Simulation summary

monoclinic AsTeI (Pc) was studied in r²SCAN+rVV10, where its cell volume per atom equals 33.3 A^3/atom.